First-principles data

[r²SCAN+U] tetragonal Cs2CuMnF6 in No. 136: ρ = 5.20 g/cc, ΔE vs. competing phases = 19 meV atom⁻¹
[r²SCAN+rVV10] hexagonal RbNaSe in No. 194: ρ = 3.37 g/cc, cohesive energy = 2.81 eV/atom
[r²SCAN+rVV10] rhombohedral Rb4CdBr6 in No. 167: ρ = 3.98 g/cc, ΔE vs. competing phases = -11 meV atom⁻¹, cohesive energy = 2.99 eV/atom
[r²SCAN] orthorhombic LuPtC2 in No. 38: ρ = 12.35 g/cc, ΔE vs. competing phases = 424 meV atom⁻¹, cohesive energy = 6.58 eV/atom, N(EF) = 0.19 per eV per atom